crystal	system	functional	remark	E_TS − E_IS, with the adsorbed reactant as initial state [eV]
reaction cyclo[C(CC)CCCHCHCH]* → cyclo[C(C)CCCHCHCH]* + C* on Ru(10-15)	-	RPBE//rev-vdW-DF2	-	1.52
the reaction Mo(CH2CHCH2)Cp(CO)2* → Mo(CH2CHCH)Cp(CO)2* + H* on Mo(110) precovered with 2.9 CH2CHCH2 per nm²	1.75 nm² cell	r²SCAN+rVV10//rev-vdW-DF2	the same calculation in rev-vdW-DF2 missed its lab check on clean surfaces' barriers; the layer rearranges into a higher form than its reference, and a lower one may exist; an adsorbed state may be short-lived; the search may have missed a lower arrangement of the layer; only an estimate, as no saddle converged	0.30